SnSiGe2 [R3m], (11-20) surface, 4.2 Å film, hydrogen-capped
functional: LAK
remark: doubtful: it includes the strain energy of another functional's geometry
surface energy referenced to the bulk and molecular H2: 0.164 J/m2

Hf3S5Se [R3]
functional: r²SCAN+D3(BJ)
a: 6.304 Å
unit-cell parameter c: 17.83 Å
crystallographic density Dx: 6.289 g/cm^3
nearest-neighbor distance averaged over all atoms: 2.546 Å
average layer spacing d_avg: 5.944 Å

cubic CuTa3 [Pm-3m, #221]
functional: ADP (force field)
mean atomic volume: 16.5 Å^3/atom

tetragonal C2GeSi2Sn(100) surface [I-4m2, #119], 3.5 Å thick layer
functional: WC
EA: 3.73 eV

orthorhombic zinc chloride
functional: PBEsol
hole effective mass (harmonic mean over directions): 1.355 m₀

tetragonal C5Ge3Si8 [P-4, #81], neutral point defect V_C (site 4 of 4), 32-atom supercell
functional: PBEsol
average displacement of first-nearest-neighbor atoms away from the defect site: 0.101 Å
displacement d_max of the most displaced host atom: 0.128 Å

monoclinic Mo3NbW2(100) surface [C2/m, #12], 19.0 Å thick layer
functional: r2SCAN
nearest-neighbor distance averaged over all atoms: 2.693 Å
separation of the film's two opposite outermost atomic planes: 17.31 Å
shortest interatomic distance d_min: 2.569 Å

BNbO4 [I41/amd], (110) surface, 4.4 Å film
functional: PBE
surface energy σ: 1.19 J/m2

2H-silicon carbide(10-10) surface, H-terminated 16.1 Å slab
functional: PBE
EA: 2.38 eV

monoclinic O7Sc2SiTi(010) surface [Cm, #8], 13.0 Å thick layer
functional: rigid-ion Morse (force field)
surface energy σ: 1.51 J/m2

trigonal AlN2Sc [P-3m1, #164], point defect Ti_Sc (site 1 of 2), on 1 of 12 sublattice sites
functional: r2SCAN
remark: doubtful
total spin moment per cell: 0.279 μB
maximum atom-resolved spin moment: 0.069 μB

monoclinic Cu2NbTi [P2/m, #10]
functional: PW91
DOS near EF (about ±0.2 eV): 0.821 states/eV per atom